DFT results

crystal & space group & case & functional & computed Eg [eV] & experimental value \\
\hline
wurtzite-derived ZnSiN2 & - & +1.6% biaxial strain in the (010) plane & PBEsol & 3.22 & - \\
Sb7GaP4As4 & Pmm2 & - & HSE06 & 0.00 & - \\
rhombohedral Bi2Se3 & R-3m & +0.8% biaxial strain in the (0001) plane & HSE06@PBE & 0.48 & unstrained Bi2Se3 (rhombohedral, R-3m): band gap 0.3 eV (single crystal) \\
HgZn2S2Se & P3m1 & - & HSEsol & 0.43 & - \\